formula  space group  case  functional  remark  result
Mn9Fe11Ge12  P-62m  H_{i}  r2SCAN  -  binding energy of an extra hydrogen atom to the host lattice -0.14 eV; change in total magnetic moment of the cell on adding one H atom -1.1 μ_B
ordered BeSe0.75S0.25  P3m1  (11-20)-oriented surface  r2SCAN  -  ionization potential 6.31 eV
ordered Rb0.5KNa0.5Mg3SnO6  C2/m  -  G0W0 from r2SCAN  -  calculated G₀W₀ gap 6.06 eV
Na4Hf3Be8  R-3m  (0001)-oriented surface  r2SCAN+rVV10  -  specific surface energy 0.25 J/m²
IrBe2Al  F-43m  -  r2SCAN  -  calculated band-gap energy 0.00 eV
Cd2SiS4  Pnma  -  evGW0 from r2SCAN  -  evGW0 direct band gap 3.24 eV
Sr4As2Se  I-42d  -  HSE06  -  calculated Eg (direct) 2.13 eV; calculated band-gap energy (incl. SOC) 2.04 eV
Sc4As3Se  P-6m2  -  PBEsol  -  shear modulus 58 GPa; Young's modulus 143 GPa
(H2S)(As4S4)  P-1  spin polarisation off  r2SCAN+rVV10  -  formation energy from the elements -0.16 eV atom⁻¹
CsOH  Cmc21  (010)-oriented surface  r2SCAN  -  ionization potential 3.89 eV
LiSrGaO3  Cc  -  r2SCAN  -  formation energy from the elements -2.44 eV atom⁻¹
Hf2TiTe2  I4/mmm  -  r2SCAN+D4  the magnetic order is undecided  net magnetic moment μ 0.00 μ_B/atom